DFT results

## w-BN [P63mc], (10-10) surface, 11.0 Å film
PBEsol results
ionization potential: 6.33 eV

## Al5 Mn2(100) surface [P4/mbm, No. 127], slab thickness = 4.4 Å
PBEsol results
magnetic moment: 0.76 μB/atom

## NbV5Ga2 [P-4m2]
SevenNet-0 (machine-learned potential) results
shear modulus (Hill average): 55.60 GPa
Young's modulus (Hill average): 150.9 GPa
highest zone-centre vibration of the computed cell: 250.8 cm⁻¹
energy of mixing from V3Ga and Nb3Ga in the Pm-3n structure: 15.43 meV/atom

## Be3 P2 [Ia3̄, No. 206], Be-site Cu (Cu_Be), 1/24 substitution
PET-OMAD-S (machine-learned potential) results
substitution energy: 0.58 eV